DFT results

With r2SCAN meta-GGA, we obtain for Ti on La's site in hexagonal La2O3 (space group P-3m1) (net spin 1 μB at charge +2 and 0 μB at charge +1) (remark: one charge would lose its carrier to a band; the host also self-traps holes; such energies were too low in their lab check) a vertical valence-band-to-defect transition energy, initial charge +2 of 0.80 eV.
Calculations on the complex formed by arsenic at the nitrogen position and fluorine at the nitrogen position in gallium(III) nitride (total spin moment of 1 μB in the +1 charge state and 0 μB in the 0 charge state) with r2SCAN meta-GGA (remark: one charge is never the lowest (negative U); such energies were too low in their lab check) yield a Franck-Condon photoionization energy for electron release from charge 0 of 1.82 eV and an Eem^vert (h⁺ capture, initial q = 0) of 0.54 eV.
With DD-r2SCAN, we obtain for Sn on Hf's site next to interstitial H in monoclinic HfO2 (space group P21/c) (net spin 0 μB at charge -1 and 1 μB at charge -2, in a metastable form at charge -1) (remark: one charge is never the lowest (negative U); the pair isn't bound at some charges; such values missed their lab check) a Franck-Condon photoionization energy for electron release from charge -2 of 2.62 eV.
Calculations on titanium at the zirconium position in monoclinic zirconium oxide (space group P2₁/c) (total spin moment of 1 μB in the -1 charge state and 2 μB in the -2 charge state) with DD-r2SCAN (remark: such values missed their lab check) yield a Franck-Condon photoionization energy for electron release from charge -2 of 1.48 eV.